Calculated properties

When CH3C(C)C(ads) → CH3CC(ads) + C(ads) on Rh(111) is calculated with harmonic transition-state theory on optB88-vdW//rev-vdW-DF2 (remark: the same calculation in rev-vdW-DF2 missed its lab check on barriers), the log₁₀ of the forward rate constant k_f (s⁻¹) at 200 °C is 2.7, the log₁₀ of the forward rate constant k_f (s⁻¹) at 300 °C is 4.6, the log₁₀ of the forward rate constant k_f (s⁻¹) at 400 °C is 6.0 and the log10 of the site-normalized backward rate constant in s⁻¹ at unit coverages, 300 °C is 4.5.